r²SCAN ΔSCF predicts that a Zn atom (neighbours O at 1.91, 1.96, 2.03 and 2.05 Å; nearest metal Zn at 2.80 Å) in amorphous GaZnO_x (Ga/Zn = 1/1) (sample 7, generated by quenching, no defect introduced) (remark: not checked against measurements; a learned potential made the glass) has a Zn 2p binding energy relative to the average for zinc in the defect-free film of -0.06 eV. LAK ΔSCF on r²SCAN geometries gives a Zn atom (neighbours O at 1.99, 2.05 and 2.06 Å; H at 1.60 Å; nearest metal Zn at 2.70 Å; 1.6 Å from the defect) at an O vacancy holding two H (charge 0; as two H on metals; the missing O was bonded to 2 In and 2 Zn; nearest metals In at 2.2 Å, In at 2.2 Å, Zn at 2.4 Å, Zn at 3.1 Å and Zn at 3.1 Å) in amorphous In-Ga-Zn-O (In:Ga:Zn = 2:1:3) (remark: not checked against measurements; a learned potential made the glass) a Zn 2p binding energy relative to the average for zinc in the defect-free film of 0.25 eV. r²SCAN ΔSCF predicts that the nearest metal to an H on metal at interstitial H (charge -1) in amorphous In-Ga-Zn-O (In:Ga:Zn = 1:1:4) (remark: not checked against measurements; a learned potential made the glass; without the cell's charged background, about 0.2 eV higher per unit of positive charge; some sites include a lasting rearrangement of the glass; most sites probably have a lower form) has a ΔEB(Zn 2p) averaged over the 14 sites with a first coordination shell of 3 O and 1 H, measured from the mean Zn value in the film without defects of 0.15 eV and a ΔEB(Zn 2p) averaged over the 3 sites with a first coordination shell of 4 O and 1 H, measured from the mean Zn value in the film without defects of 0.02 eV. LAK ΔSCF on r²SCAN geometries gives a random atom in amorphous GaZnO_x (Ga/Zn = 1/2) (free of defects) (remark: not checked against measurements; a learned potential made the glass) a mean Zn 2p core-level binding-energy shift over the 3 sites bonded to 5 O (relative to the Zn mean in the defect-free film) of 0.08 eV.